optB88-vdW//r2SCAN+rVV10 predicts that (tert-butylimido)tris(dimethylamido)tantalum adsorbed on a full inhibitor layer of butanethiol (bound by BuSH → C4H9* + S* + ½ H2; 2.7 per nm²) on clean (110) surface of tungsten (simulation cell cross-section 1.48 nm²) (remark: not checked against measurements) has a molecular E_ads, negative for exothermic adsorption of -1.16 eV. r2SCAN+rVV10 gives bis(cyclopentadienyl)dimethylhafnium adsorbed on a full inhibitor layer of acetic acid (bound by AcOH + OH* → C2H3O2* + H2O; 3.4 per nm²) on a-SiO2 with a surface OH coverage of 4.1 per nm² (simulation cell cross-section 1.45 nm²) (remark: not checked against measurements; one patch of a glass that a learned potential made; the slab has a lower form) a molecular E_ads, negative for exothermic adsorption of -0.80 eV.